Calculated properties

We ran DFT (r2SCAN) on Cu4Ga3AlSe8 (P1) and found that its rigidity modulus is 32.1 GPa, its modulus of elasticity in tension is 83.5 GPa, its Poisson's coefficient ν is 0.30, its crystal density is 5.35 g cm⁻³, its bulk modulus under hydrostatic loading is 70.3 GPa and its A^U is 0.78.
When K2ThMo3O12 (C2/c) is calculated with DFT (r2SCAN), the average Bader volume per K atom is 19.2 Å³, the average Bader volume per Th atom is 17.1 Å³, the average Bader volume per Mo atom is 10.2 Å³ and the average Bader volume per O atom is 16.0 Å³.